Simulation summary

PF* dissociation to F* and P* on the Si-terminated (112) surface of tetragonal MoSi₂ | harmonic transition-state theory on optB88-vdW//rev-vdW-DF2 (remark: the same calculation in rev-vdW-DF2 missed its lab check on barriers) | log10 k_fwd (s⁻¹) at 200 °C 8.3 | log10 k_fwd (s⁻¹) at 300 °C 9.1 | log10 k_fwd (s⁻¹) at 400 °C 9.6
amorphous In–Ga mixed oxide, In:Ga = 3:1 in at.% | r2SCAN (remark: a learned potential made the glass) | P(CN = 4) for Ga 57 % | P(CN = 5) for Ga 37 % | P(CN = 6) for Ga 6 %
amorphous Ta2O5 with 4.7 OH per nm², reaction O-H* + HfCp2Cl2 → O-Hf(C5H5)Cl2* + CpH (HfCp2Cl2 = dichlorobis(cyclopentadienyl)hafnium), 1.27 nm² cell, gas at 10 Pa | transition-state theory on optB88-vdW//r2SCAN+rVV10 (remark: r2SCAN+rVV10 missed its lab check on sticking probabilities; one patch of a glass that a learned potential made; the slab has a lower form; with estimated vibrations) | log₁₀ of the net reaction rate per surface site (s⁻¹) at 150 °C, side reactions ignored 0.1 | log₁₀ of the net reaction rate per surface site (s⁻¹) at 250 °C, side reactions ignored 2.0 | log₁₀ of the net reaction rate per surface site (s⁻¹) at 350 °C, side reactions ignored 1.5 | log₁₀ of the net reaction rate per surface site (s⁻¹) at 450 °C, side reactions ignored 1.0
a-Na₂Si₂O₅, reaction Na-O + H2O → Na-OH + H-O of one molecule with one Na-O bond, at one 2.48 Å bond picked for a low transition state, with the attacked Na bonded to 4 O, and the leaving O to 1 Si and 3 Na at angles of 96°, 120° and 121° to the bond | r2SCAN on r2SCAN+rVV10 geometries (remark: barely checked against measurements; a learned potential made the glass; other bonds change too; probably about 0.2 eV too low, to judge by coupled cluster on molecules; the search is unsure in glasses with a metal; leaves out any barrier to the bond's final parting; includes a lasting rearrangement of the glass) | reaction barrier measured from the free molecule and the empty glass -0.54 eV
Al (Fm-3m), under a constant hydrostatic pressure of 8 GPa, in tension along [111], other stresses relaxed, stress and strain counted from the hydrostatic state | r2SCAN (remark: past the first instability in r2SCAN) | min. Al-Al distance at max. stress (neighbors defined at zero strain) 2.65 angstrom | longest Al–Al bond length at peak stress (bonds as defined in the unstrained crystal) 3.25 angstrom
2H-MoSe2 (P63/mmc), interstitial P | r2SCAN+rVV10 | Bader charge of the P atom in charge state -1 -0.23 e
amorphous HfO₂ surface with an OH density of 6.7 nm⁻², reaction O-H* + Ru(tmm)(CO)3 → O-Ru(CO)3(tmm·H)* (Ru(tmm)(CO)3 = tricarbonyl(trimethylenemethane)ruthenium) at a full inhibitor layer of butylphosphonic acid (bound by BuPO3H2 + OH* → PC4H10O3* + H2O; 3.3 per nm²), 1.19 nm² cell, gas at 10 Pa | transition-state theory on r2SCAN+rVV10 (remark: not checked against measurements; a higher saddle may lie on the way; from a constrained structure, not a true saddle; one patch of a glass that a learned potential made; with estimated vibrations) | log10 of the frequency factor for reaction of the adsorbed molecule in s⁻¹ at 250 °C 11.9 | log10 of the first-order rate constant for reaction of the adsorbed species, in s⁻¹, at 250 °C -13.0
Cl at the Rh(111)/N-terminated wurtzite AlN(000-1) coincidence interface, one solute atom per 0.75 nm², matched at 4:3 surface cells, rotated by 30°, AlN strained by -0.1% and -0.1% | r2SCAN (remark: not checked against measurements; an idealized interface, with no sites tried inside the AlN) | energy change on moving the solute from a substitutional site in bulk Rh to the most stable segregation site -1.66 eV
HfO₂/SiO₂ on strained Si₀.₇₅Ge₀.₂₅(001) lattice-matched in plane to Si, Si atom (bonded to 2 O at 1.62 to 1.65 Å and 2 Si at 2.39 to 2.40 Å; 0.3 Å into the Si0.75Ge0.25 from the Si0.75Ge0.25/SiO2 interface at the channel's lower face) in a stack | r2SCAN ΔSCF on HSE06 geometries (remark: atoms' shifts narrowly missed their lab check; one small model of the interface; the alloy is an ordered stand-in; the frozen core made Si's shifts 12% too large in test molecules) | Si 2p BE shift (reference: mean peak position inside the Si₀.₇₅Ge₀.₂₅) 1.87 eV
the gas-phase dissociative electron attachment e⁻ + Y(vinyl)Cl2 → YCl2⁻ + C2H3 | B2GP-PLYP-D3(BJ)//ωB97X-D3(BJ) (remark: not checked against measurements) | thermochemical threshold E_th(0 K) 1.94 eV
C in place of one Si atom 0.6 Å below the Si-terminated C54-TiSi2(111) surface, axes a < b < c | BEEF-vdW on rescaled rev-vdW-DF2 geometries (remark: the same calculation in rev-vdW-DF2 missed its lab check on pure metals; the clean surface is partly reconstructed; a host atom moved far off its site) | ΔE for host + CH₄(g) → host with C in place of one Si + 2 H₂(g) + Si(s) 2.39 eV | solute segregation energy (zero at the corresponding site 4.4 Å deep, negative where this site is more stable) -1.61 eV
molybdenum (110) surface with a half-monolayer (2×1) oxygen overlayer in threefold hollow sites, after adsorption of 3.6 fluorine atoms per square nanometer, reaction HF(g) → F(surface) + 1/2 H2(g), 1.12 nm² cell | RPBE//r2SCAN+rVV10 (remark: r2SCAN+rVV10 missed its lab check) | mean ΔE_rxn from zero up to this coverage -0.65 eV
NbCl₅ on Ru(0001)-(1×1)-H with H in fcc hollow sites, coverage 0.99 per nm², intact | vdW-DF2 (remark: not checked against measurements) | adsorbate binding energy E_b (more negative = stronger binding) -0.48 eV
amorphous In-Ga-Zn oxide (In:Ga:Zn = 1:2:1), Ga atom (bonded to 4 O; 2.34 Å from the defect) at interstitial H (charge -1; as a hydroxyl; nearest metals Ga at 2.3 Å, Zn at 2.3 Å, In at 2.6 Å, Ga at 2.8 Å and Ga at 3.0 Å) | HSE06 on r2SCAN geometries (remark: such values missed their lab check; a learned potential made the glass; it may ionize in a larger cell; metals trap two of the electrons, and in HSE06 such forms are almost never as stable as charge +1) | ⁷¹Ga QCC (C_Q) -16.8 MHz
a-SiO₂ with Si-CH₃ species at an areal density of 4.1 nm⁻², etch step (*O)2Si(CH3)2 + HF(g) + H2O(g) → (*O)2SiF(CH3) + CH4(g) + H2O(g) (HF replacing CH3, with H2O as the proton's relay), at the Si that starts bonded to O at 1.64, O at 1.65, C at 1.84 and C at 1.85 Å, whose 1.85 Å bond breaks, 1.45 nm² cell | HSE06-D3(BJ)//r2SCAN+rVV10 (remark: may include the release of crowding strain; one patch of a glass that a learned potential made; one site of one small amorphous model) | theoretical band gap E_g of the thin slab after reaction (surface states included, any gas-phase product removed) 7.46 eV | position of the slab's highest occupied electronic level after the step and loss of any gaseous product (vacuum level set to zero) -8.58 eV | E_LUMO − E_vac of the slab (after the step, any gaseous product desorbed) -1.13 eV
cubic AlAs, interstitial potassium atom (Kᵢ), with the pure elements as reservoirs | r2SCAN with HSE06 band edges (remark: a lower state may be missing; not checked against measurements) | defect formation enthalpy with the Fermi energy at midgap 2.70 eV | ground-state defect charge for E_F − E_V = E_g/2 1 e
the reaction cyclo[CH(O)CHCH2CHCHCH]* + O* → cyclo[CCH(O)CHCHCHCH2]* + OH* on Rh(211) | harmonic transition-state theory on r2SCAN+rVV10//rev-vdW-DF2 (remark: the same calculation in rev-vdW-DF2 missed its lab check on barriers; the slab's lower magnetic state isn't used) | log₁₀(k_1/s⁻¹), forward step, per site with θ = 1 for each adsorbed reactant, T = 200 °C 2.8 | log₁₀(k_1/s⁻¹), forward step, per site with θ = 1 for each adsorbed reactant, T = 300 °C 4.6 | log₁₀(k_1/s⁻¹), forward step, per site with θ = 1 for each adsorbed reactant, T = 400 °C 5.9 | log10 k_b (s⁻¹ per site, unit coverages) at 300 °C -1.4
BCl₃(ads) on clean W(110), coverage 0.88 per nm², intact | r2SCAN+rVV10 (remark: at best metastable, as a reacted form is lower in r2SCAN+rVV10) | closest bonding distance of adsorbate Cl to surface W 2.54 angstrom | closest bonding distance of adsorbate B to surface W 2.38 angstrom | largest change in boron-chlorine bond length on adsorption 0.147 angstrom
the gas-phase dissociative ionization e⁻ + TiCl(OMe)3 → Ti(OMe)3⁺ + Cl + 2 e⁻ | r2SCAN-D4//ωB97X-D3(BJ) (remark: not checked against measurements) | thermochemical threshold E_th(0 K) 10.96 eV
amorphous InGaZnO4 with 6.9 OH per nm², reaction O-H* + Ru(EtCp)2 → O-Ru(EtCp)* + EtCpH (Ru(EtCp)2 = bis(ethylcyclopentadienyl)ruthenium) at a full inhibitor layer of butanethiol (bound by BuSH + OH* → C4H9S* + H2O; 5.2 per nm²), less one molecule per cell,, 1.16 nm² cell | optB88-vdW//r2SCAN+rVV10 (remark: not checked against measurements; a spectator ligand has slipped on or left its metal; one patch of a glass that a learned potential made; the reference layer relaxed to a lower form; the slab has a lower form) | ΔE, separated reactants → adsorbed products 2.75 eV
Al substituted for Cu at the (211) twin boundary of θ-phase CuAl₂, substituting on the most open Cu site, one antisite atom per 0.74 nm² | r2SCAN (remark: not checked against measurements) | bulk-to-segregation-site energy difference for the solute, substitutional in bulk CuAl₂ as reference (negative = exothermic segregation) -0.02 eV
gaseous RhH(CO)2⁺, doublet, cation of: dicarbonylhydridorhodium | ωB97X-D3(BJ) | zero-point energy 0.637 eV | lowest harmonic vibrational frequency 84 1/cm | max. harmonic vib. freq. 2340 1/cm
an isolated pair of neutral O and W atoms, lowest electronic state found, relative to the separate atoms | scalar-relativistic Hartree-Fock (remark: not checked against measurements) | pair interaction energy at an interatomic distance of 0.5 Å 869.7 eV | pair interaction energy at an interatomic distance of 0.6 Å 475.9 eV | pair interaction energy at an interatomic distance of 0.7 Å 265.2 eV
amorphous oxide of Ga and Zn in the atomic ratio 1:5, O atom (bonded to 1 Ga and 3 Zn; 2.80 Å from the defect) at an O vacancy (charge +2; the missing O was bonded to 4 Zn; nearest metals Zn at 2.3 Å, Zn at 2.7 Å, Zn at 2.8 Å, Zn at 3.4 Å and Zn at 3.7 Å) | r2SCAN (remark: not checked against measurements; a learned potential made the glass; without the cell's charged background, about 0.2 eV higher per unit of positive charge; with the core hole its sign may differ) | initial-state oxygen 1s core-electron binding energy minus its mean value in the film without defects 1.41 eV | defect-induced initial-state shift in the O 1s binding energy of the same atom 0.87 eV
amorphous oxide of Ga and Zn in the atomic ratio 2:1, O vacancy (charge +1; the missing O was bonded to 3 Ga; nearest metals Ga at 1.8 Å, Ga at 1.8 Å, Ga at 2.6 Å, Ga at 3.5 Å and Ga at 3.5 Å) | LAK on r2SCAN geometries (remark: not checked against measurements; a learned potential made the glass; this form is never the stable one in HSE06) | standard deviation of the full EPR spectrum due to In, Ga and H hyperfine splittings 98.2 mT | RMS field spread σ_B of the whole In, Ga and H EPR hyperfine pattern about its center of gravity (largest single-nucleus contribution excluded) 9.2 mT | PR_spin (fraction of cell, ≈170 atoms) 0.033
gaseous triethoxyborane (B(OEt)3), C atom (bonded to 3 H and C; one of 3 alike), isolated molecule | r2SCAN+rVV10 | C–H bond length 1.09 angstrom | C–C bond length 1.51 angstrom
Ni(CH3N(CH2)CH2CH(CH3)O) adsorbed on Ni(111) | RPBE//rev-vdW-DF2 (remark: the same calculation in rev-vdW-DF2 missed its lab check) | ΔE_form, energy zero set by solid Ni and CH₄, NH₃, H₂O and H₂ gases 7.08 eV
isolated system of one neutral helium atom and one neutral neon atom, lowest electronic state found, relative to the separate atoms | scalar-relativistic CCSD(T) (remark: the same calculation in r2SCAN missed its lab check on noble gases' repulsion below 80 eV) | pair interaction energy at an interatomic distance of 0.6 Å 44.07 eV | pair interaction energy at an interatomic distance of 0.7 Å 32.03 eV | pair interaction energy at an interatomic distance of 0.8 Å 22.78 eV | pair interaction energy at an interatomic distance of 0.9 Å 15.60 eV | pair interaction energy at an interatomic distance of 1 Å 10.42 eV | pair interaction energy at an interatomic distance of 1.1 Å 6.872 eV
aqueous conversion of [Sr(NO3)(H2O)8]⁺ (capped square antiprismatic, singlet, ligand bound by 1 O) to [Sr(NO3)(H2O)7]⁺ (tricapped trigonal prismatic, singlet, ligand bound by 2 O), balanced by liquid water; ligand, in any protonation state: nitrate | PBE0-D3(BJ)/SMD//B3LYP-D4 with no outer waters (remark: not checked against measurements) | standard Gibbs free energy change at 25 °C -14.8 kJ/mol
B in an interstitial position at the (211) twin GB of C11b WSi₂, one solute atom per 0.85 nm² | RPBE (remark: not checked against measurements) | solute-induced change in the work of separation per solute atom in the Rice-Wang model, solute staying where cleavage leaves it (negative = embrittling) -0.35 eV
the gas-phase reaction Ga(dmap)3 → Ga(dmap)2 + dmap, dmap: 1-dimethylamino-2-propoxo | a collision-limit estimate on PBE0-D3(BJ) (remark: not checked against measurements) | log10 k_∞ (s⁻¹), upper bound, 200 °C -19.1 | log10 k_∞ (s⁻¹), upper bound, 300 °C -12.0 | log10 k_∞ (s⁻¹), upper bound, 400 °C -6.9
hydroxylated α-Al₂O₃ (0001) facet with bridge-bonded OH at a surface concentration of 15.3/nm², O atom (bonded to C and Hf; accepting an H bond from O; one of 4 alike) of intact adsorbed Hf(OEt)4, coverage 0.73 per nm² | r2SCAN ΔSCF on r2SCAN+rVV10 geometries (remark: not checked against measurements) | core-level O 1s binding-energy shift (relative to O bonded to C and Hf in gaseous Hf(OEt)4) -0.77 eV | initial-state part of the O 1s shift (relative to O bonded to C and Hf in gaseous Hf(OEt)4) 0.11 eV | final-state (screening) part of the O 1s shift (relative to O bonded to C and Hf in gaseous Hf(OEt)4) -0.88 eV